Simulation summary

WC-type tantalum nitride by r2SCAN → density of states within about 0.4 eV of the Fermi level 0.039 states/eV per atom
BaRh6Ge4 (P-6m2, no. 187) by r²SCAN+SOC → density of states within about 0.4 eV of the Fermi level 0.403 states/eV per atom